{"compound": "LiGaAl2As2Se2", "space_group": "P-4m2, No. 115", "system": "light: 520, lifetime: 1, gap: G0W0, bands: semilocal", "method": "a photovoltaic cell's simulation (drift-diffusion, with G0W0's gap and AMSET on r2SCAN's bands)", "cell efficiency under the laser at 520 nm [%]": 0.00}
{"compound": "MgIn2Se4", "space_group": "I-4", "system": "light: 520, lifetime: 1, gap: HSE06, bands: semilocal", "method": "a photovoltaic cell's simulation (drift-diffusion, with HSE06's gap and AMSET on r2SCAN's bands)", "cell efficiency under the laser at 520 nm [%]": 58.8, "open-circuit voltage under the laser at 520 nm [V]": 1.76, "short-circuit current per watt under the laser at 520 nm [mA/W]": 388, "fill factor under the laser at 520 nm [%]": 86}
{"compound": "Cu2MgSiSe4", "space_group": "I-4, No. 82", "system": "light: 520, lifetime: 1, gap: HSE06, bands: semilocal", "method": "a photovoltaic cell's simulation (drift-diffusion, with HSE06's gap and AMSET on r2SCAN's bands)", "cell efficiency under the laser at 520 nm [%]": 56.3, "open-circuit voltage under the laser at 520 nm [V]": 1.63, "short-circuit current per watt under the laser at 520 nm [mA/W]": 414, "fill factor under the laser at 520 nm [%]": 83}